According to PBEsol, the band of the antisymmetric B-H stretch of BH2 bonded to Si (one mode per cell) at the reacting site after the step BH3(g) → BH2* + H* (at an adatom and the nearest rest atom (bare Si and bare Si)) on clean Si(111)-2×2 with adatoms (1.5 nm² cell) (remark: not checked against measurements; the product may have lower forms) has an IR intensity per cell with the field normal to the surface of 0.0 km/mol. At the rev-vdW-DF2 level, the band of the rock of CH3 bonded to Si (mixed with the antisymmetric Si-C stretch of CH3 bonded to Si; skeletal bend at Si bonded to three C and O; the 2nd highest in wavenumber of 3 such; 8 modes per cell) on SiO2(101) (α-cristobalite) terminated by 2.4 OH and 2.4 trimethylsilyloxy groups per nm² (1.6 nm² cell) (remark: not checked against measurements; one of several forms of this termination) shows an IR intensity per cell with the field normal to the surface of 7.4 km/mol.